r2SCAN+rVV10 run on Be-Si codoped zincblende AlN with 8.33% and 8.33% of the cations replaced, respectively, zero pressure, one Al₄₀Be₄Si₄N₄₈ SQS finished: mean atomic charge of Al from Bader analysis = 2.49 e, mean atomic charge of Si from Bader analysis = 3.14 e, mean atomic charge of Be from Bader analysis = 1.73 e, mean atomic charge of N from Bader analysis = -2.48 e
r2SCAN+rVV10 run on cubic rocksalt (B1) AlN with magnesium and vanadium substituting 8.33% and 4.17% of the cations, respectively, zero pressure, one Al₄₂Mg₄V₂N₄₈ SQS finished: mean atomic charge of Al from Bader analysis = 2.54 e, mean atomic charge of V from Bader analysis = 2.06 e, mean atomic charge of Mg from Bader analysis = 1.71 e, mean atomic charge of N from Bader analysis = -2.45 e
r2SCAN+rVV10 run on monoclinic (P21/c) Hf0.5Zr0.5O2 with Al on 6.25% of the cation sites and P on 6.25% of the cation sites, stress-free, one quasi-random Hf14Zr14Al2P2O64 cell (remark: a more distorted form of the stress-free monoclinic phase is lower) finished: mean atomic charge of Al from Bader analysis = 2.59 e, mean atomic charge of Hf from Bader analysis = 2.72 e, mean atomic charge of Zr from Bader analysis = 2.68 e, mean atomic charge of P from Bader analysis = 3.87 e, mean atomic charge of O from Bader analysis = -1.38 e
r2SCAN+rVV10 run on rock salt AlN with Sr on 8.33% of the cation sites and Sn on 8.33% of the cation sites, stress-free, one quasi-random Al40Sr4Sn4N48 cell finished: mean atomic charge of Al from Bader analysis = 2.52 e, mean atomic charge of Sn from Bader analysis = 2.20 e, mean atomic charge of Sr from Bader analysis = 1.38 e, mean atomic charge of N from Bader analysis = -2.40 e
r2SCAN+rVV10 run on AlN with dual cation substitution by Mg (8.33%) and Ge (8.33%) in the layered-hexagonal (h-BN-type) phase, layers held planar, zero pressure, one Al₄₀Mg₄Ge₄N₄₈ SQS finished: mean atomic charge of Al from Bader analysis = 2.52 e, mean atomic charge of Mg from Bader analysis = 1.71 e, mean atomic charge of Ge from Bader analysis = 2.16 e, mean atomic charge of N from Bader analysis = -2.43 e
r2SCAN+rVV10 run on layered hexagonal phase of AlN with silicon on 6.25% of the cation sites and a compensating cation-vacancy concentration of 2.08% of those sites, constrained to stay flat, in-plane lattice fixed to that of wurtzite (0001) at -3% biaxial strain, one Al₄₄Si₃N₄₈ special quasirandom structure finished: mean atomic charge of Al from Bader analysis = 2.52 e, mean atomic charge of Si from Bader analysis = 3.21 e, mean atomic charge of N from Bader analysis = -2.51 e
r2SCAN+rVV10 run on layered hexagonal (held flat) AlN with Sr on 8.33% of the cation sites and Ti on 8.33% of the cation sites, stress-free, one quasi-random Al40Sr4Ti4N48 cell finished: mean atomic charge of Al from Bader analysis = 2.51 e, mean atomic charge of Sr from Bader analysis = 1.36 e, mean atomic charge of Ti from Bader analysis = 2.07 e, mean atomic charge of N from Bader analysis = -2.38 e
r2SCAN+rVV10 run on wurtzite AlN with Li on 12.5% of the cation sites and Hf on 25% of the cation sites, stress-free, one quasi-random Al30Hf12Li6N48 cell finished: mean atomic charge of Al from Bader analysis = 2.50 e
r2SCAN+rVV10 run on AlN with dual cation substitution by Ca (16.7%) and Ti (16.7%) in the layered-hexagonal (h-BN-type) phase, layers held planar, in-plane lattice fixed to that of wurtzite (0001) at -3% biaxial strain, one Al₃₂Ca₈Ti₈N₄₈ special quasirandom structure finished: mean atomic charge of Al from Bader analysis = 2.47 e, mean atomic charge of Ca from Bader analysis = 1.41 e, mean atomic charge of Ti from Bader analysis = 2.03 e, mean atomic charge of N from Bader analysis = -2.22 e
r2SCAN+rVV10 run on Be-Ge codoped zincblende AlN with 25% and 25% of the cations replaced, respectively, zero pressure, one Al₂₄Be₁₂Ge₁₂N₄₈ SQS finished: mean atomic charge of Al from Bader analysis = 2.49 e, mean atomic charge of Ge from Bader analysis = 2.05 e, mean atomic charge of Be from Bader analysis = 1.73 e, mean atomic charge of N from Bader analysis = -2.19 e